Simulation summary

r²SCAN on HSE06 geometries predicts that Pd on Si's site next to interstitial H in diamond cubic Si (Fd-3m) (charge 0, spin 1/2, about C1 symmetry, nucleus: Si with 4 Si at 2.34 to 2.36 Å, 5.97 Å from the atom with the most spin) has an atomic spin population (Voronoi partitioning) of 0.035 electrons.
r²SCAN on HSE06 geometries predicts that the vacancy-P pair (V_Si–P_Si) in 4H-silicon carbide (P63mc, no. 186) (4H polytype, charge 0, spin 3/2, on the hexagonal site of Si and the quasi-cubic site of Si, about Cs symmetry, nucleus: P with 4 C at 1.75 to 1.84 Å, part of the defect, 4.91 Å from the atom with the most spin) has an atomic spin population (Voronoi partitioning) of 0.008 electrons.